compound	symmetry	method	remark	result
CrSe2	P63/mmc	HSE06 hybrid DFT	-	calculated single-layer band gap 0.57 eV
La2BC	C2/m	r2SCAN+rVV10	-	calculated single-layer band gap 0.00 eV
VOF3	P21/c	HSE06 hybrid DFT	-	calculated single-layer band gap 4.47 eV
SrBi2Se4	R-3m	HSE06 hybrid DFT	-	calculated single-layer band gap 1.80 eV
ThTe2I2	C2/m	r2SCAN+rVV10	-	calculated single-layer band gap 1.76 eV; calculated minimum direct band gap of the monolayer 1.77 eV; calculated monolayer bandgap with SOC 1.65 eV
SnSe2	P63mc	HSE06 hybrid DFT	-	calculated single-layer band gap 1.47 eV
AgHg2O2(NO3)	Pnma	HSE06 hybrid DFT	-	calculated single-layer band gap 2.81 eV
GeS	Cmcm	HSE06 hybrid DFT	-	calculated single-layer band gap 1.90 eV
CuCd3Br8	C2/m	HSE06 hybrid DFT	-	calculated single-layer band gap 2.19 eV
Zr2TeS3	C2/m	r2SCAN+rVV10	-	calculated single-layer band gap 0.25 eV; calculated minimum direct band gap of the monolayer 0.35 eV; calculated monolayer bandgap with SOC 0.21 eV
CaHf8S16	P-3m1	r2SCAN+rVV10	-	calculated single-layer band gap 0.00 eV
Ba4PtCu	P2/m	r2SCAN+rVV10	-	calculated single-layer band gap 0.00 eV
TaNb3Se8	R-3m	r2SCAN+rVV10	-	calculated single-layer band gap 0.00 eV
InHCl4	C2/c	HSE06 hybrid DFT	The exfoliation energy lies outside the usual range, so it may be wrong	calculated single-layer band gap 5.22 eV
ZnAs2O4	P21/c	HSE06 hybrid DFT	-	calculated single-layer band gap 5.08 eV
CdHfCl6	P-31c	HSE06 hybrid DFT	-	calculated single-layer band gap 5.14 eV